Computed values

gaseous Mo(allyl), name: (allyl)molybdenum; CCSD(T)//ωB97X-D3(BJ) (remark: not checked against measurements; a ground state's spin is unsure); EA (adiabatic): 0.71 eV; vertical detachment energy of the anion: 0.68 eV
gaseous CH2OH, name: hydroxymethyl radical; r2SCAN-D4//ωB97X-D3(BJ) (remark: this method's mean absolute error is over its lab check's limit; the ion is at best metastable); EA (adiabatic): -0.42 eV
gaseous nBuSH, name: 1-butanethiol; B2GP-PLYP-D3(BJ)//ωB97X-D3(BJ) (remark: not checked against measurements; the ion is at best metastable); electron affinity (adiabatic, anion in loosely held pieces): -0.60 eV; VDE (anion optimizes to a loose complex of fragments): 2.41 eV
gaseous MoCpH(CO), name: carbonyl(cyclopentadienyl)hydridomolybdenum; r2SCAN-D4//ωB97X-D3(BJ) (remark: not checked against measurements; a ground state's spin is unsure); EA (adiabatic): 1.42 eV; vertical detachment energy of the anion: 1.68 eV
gaseous Ti(NMe2)3, name: tris(dimethylamido)titanium; ωB97M-V//ωB97X-D3(BJ) (remark: not checked against measurements; a ground state's spin is unsure); EA (adiabatic): 0.04 eV; vertical detachment energy of the anion: 0.51 eV
gaseous SiH2(nPr), name: dihydrido(propyl)silicon; ωB97M-V//ωB97X-D3(BJ); EA (adiabatic): 1.30 eV
gaseous Pd(NH2), name: amidopalladium; ωB97M-V//ωB97X-D3(BJ) (remark: not checked against measurements); EA (adiabatic): 1.01 eV
gaseous ZnH(OiPr), name: hydrido(isopropoxo)zinc; ωB97M-V//ωB97X-D3(BJ) (remark: not checked against measurements; the ion is at best metastable); EA (adiabatic): -0.08 eV; vertical detachment energy of the anion: 0.85 eV
gaseous 4-NCC6H4NH2, name: 4-aminobenzonitrile; CCSD(T)//ωB97X-D3(BJ) (remark: more diffuse functions might bind the anion more; the ion is at best metastable; a dipole-bound anion wouldn't show in this basis); EA (adiabatic): -0.25 eV
gaseous Hf(vinyl)3, name: trivinylhafnium; ωB97M-V//ωB97X-D3(BJ) (remark: not checked against measurements); EA (adiabatic): 0.26 eV
gaseous Co(MeCp)(CO)2, name: dicarbonyl(methylcyclopentadienyl)cobalt; r2SCAN-D4//ωB97X-D3(BJ) (remark: not checked against measurements; the double hybrid and the other functionals disagree); EA (adiabatic): 0.60 eV; vertical detachment energy of the anion: 1.22 eV
gaseous Ni(CO)3(N2), name: tricarbonyl(dinitrogen)nickel; PBE0-D3(BJ)//ωB97X-D3(BJ) (remark: not checked against measurements); electron affinity (adiabatic, anion in loosely held pieces): 1.00 eV; VDE (anion optimizes to a loose complex of fragments): 1.34 eV
gaseous Mo(NtBu)H, name: (tert-butylimido)hydridomolybdenum; CCSD(T)//ωB97X-D3(BJ) (remark: not checked against measurements; a ground state's spin is unsure); EA (adiabatic): 0.93 eV; vertical detachment energy of the anion: 0.93 eV
gaseous Hf(NMe2)(OMe), name: (dimethylamido)(methoxo)hafnium; ωB97M-V//ωB97X-D3(BJ) (remark: not checked against measurements; more diffuse functions might bind the anion more); EA (adiabatic): 0.03 eV; vertical detachment energy of the anion: 0.18 eV
gaseous TeH(vinyl), name: hydrido(vinyl)tellurium; r2SCAN-D4//ωB97X-D3(BJ) (remark: not checked against measurements; the ion is at best metastable); EA (adiabatic): -0.08 eV; vertical detachment energy of the anion: 1.31 eV
gaseous SeO2F, name: fluorodioxoselenium; B2GP-PLYP-D3(BJ)//ωB97X-D3(BJ); EA (adiabatic): 4.41 eV